Calculated properties

* FeCuGe4 (space group Fmmm): r2SCAN DOS within ~0.4 eV of EF 0.357 states/eV per atom